{"compound": "Sn2IrRuSr", "space_group": "P4/nmm, #129", "method": "r²SCAN", "field gradient Vzz (Sr) [×10²¹ V/m²]": 0.22, "field gradient's asymmetry (Sr)": 0.00, "quadrupole coupling size (Sr) [MHz]": 1.61, "highest NQR line (Sr) [MHz]": 0.269, "field gradient Vzz (Ru) [×10²¹ V/m²]": 6.82, "field gradient's asymmetry (Ru)": 0.00}
{"compound": "TaAgO3", "space_group": "R-3, #148", "method": "r²SCAN", "field gradient Vzz (O) [×10²¹ V/m²]": 1.65, "field gradient's asymmetry (O)": 0.53, "quadrupole coupling size (O) [MHz]": 1.02, "highest NQR line (O) [MHz]": 0.292}